First-principles data

crystal & symmetry & functional & E$_{form}$ [eV per atom] \\
\hline
orthorhombic Y$_{2}$AgIn$_{2}$ & Amm2, no. 38 & r²SCAN & -0.5 \\
orthorhombic Na$_{5}$InO$_{4}$ & Pbca, no. 61 & r²SCAN & -1.6 \\
orthorhombic Mn$_{6}$O$_{5}$F$_{7}$ & Amm2, no. 38 & r2SCAN+U & -2.5 \\
CaYAgAl & F-43m & r²SCAN & -0.3 \\
orthorhombic CsZnSbTe$_{3}$ & Cmcm, no. 63 & r2SCAN+rVV10 & -0.6 \\
hexagonal Zr$_{3}$Ir$_{2}$CuAl$_{3}$ & P$\bar{6}$2m, no. 189 & r²SCAN & -0.8 \\
orthorhombic Na$_{2}$BaNb$_{2}$O$_{7}$ & Imm2, no. 44 & r²SCAN & -2.8 \\
tetragonal HfVSi & P4/nmm, no. 129 & r²SCAN & -0.8 \\
kagome FeSn & P6/mmm, no. 191 & r²SCAN & 0.1 \\
cubic VCo$_{2}$Cu & Fm$\bar{3}$m, no. 225 & r²SCAN & 0.0 \\
monoclinic Ca$_{2}$MoO$_{4}$F & C2/m, no. 12 & r2SCAN+U & -3.0 \\
orthorhombic K$_{2}$SrMgSb$_{2}$ & Pmc2$_{1}$, no. 26 & r2SCAN+rVV10 & -0.9 \\
orthorhombic Mn$_{3}$Al & Pmmm, no. 47 & r²SCAN & -0.1 \\
orthorhombic CaSbF$_{5}$ & Pbcm, no. 57 & r²SCAN & -3.2 \\
monoclinic GaRhF$_{6}$ & C2/m, no. 12 & r2SCAN+rVV10 & -2.3 \\
K2Mo(BO3)2 & P-1 & r2SCAN+U & -2.4 \\